First-principles data

With r2SCAN meta-GGA, we obtain for BaGeF (space group R-3m) a theoretical density of 5.298 g/cm3, an avg. NN distance rNN of 2.656 angstrom, a lattice constant a of 4.278 angstrom, a length of lattice vector c of 27.16 angstrom and a Ge-site bond distance averaged over the first neighbor shell of 2.647 angstrom. Calculations on rhombohedral NaFe2BiO6 (space group R3, No. 146) (ferromagnetic (0001) sheets with alternating magnetization) with HLE17 yield a max. atomic spin moment ms of 3.861 μB. Calculations on trigonal cesium hexafluororhenate(IV) (space group P-3m1, No. 164) with HSE06 hybrid DFT yield a max. atomic spin moment ms of 1.554 μB. With r2SCAN meta-GGA, we obtain for ZnCu7 (space group Fm-3m) a bulk modulus B of 154 GPa. With MACE-MPA-0 (machine-learned potential), we obtain for hexagonal LaCo3CuC (space group P6/mmm, No. 191) (remark: without LO-TO splitting) a highest-frequency Γ mode without LO–TO splitting of 534 cm^-1. Calculations on WC-type tungsten mononitride (+2.25% shear, axes [0001] and [1-100]) with r2SCAN meta-GGA yield an avg. NN distance rNN of 2.167 angstrom, a minimum distance from W to its nearest neighbors of 2.167 angstrom and a longest W bond length in the first coordination shell of 2.217 angstrom. Calculations on AsS2 (space group P-3m1) with DFT-LDA yield an atomic volume of 19.0 Å³/atom. Calculations on Mg4PtPd2Ag (space group R-3m) with r2SCAN meta-GGA yield an electronic density of states near the Fermi level (within about 0.2 eV) of 0.345 states/eV per atom. Calculations on tetragonal Na4UO5 (space group I4/m, No. 87) (uniaxial [001] strain of +2.25%, laterally clamped) with DFT (PBEsol) (remark: without LO-TO splitting) yield a highest-frequency Γ mode without LO–TO splitting of 669 cm^-1. With r2SCAN meta-GGA, we obtain for tetragonal Zr8CoNiGa2 (space group P422, No. 89) a formation energy from the elements of -0.36 eV atom⁻¹. Calculations on hexagonal SrIr3Ga2 (space group P6/mmm, No. 191) (+1.12% shear, axes [1-100] and [11-20]) with SG4 yield a strain energy per atom of 0.582 meV per atom and a shear stress τ of 0.938 GPa. With rev-vdW-DF2, we obtain for hexagonal manganese(III) iodide (space group P63/mcm, No. 193) a theoretical band gap of 0.00 eV.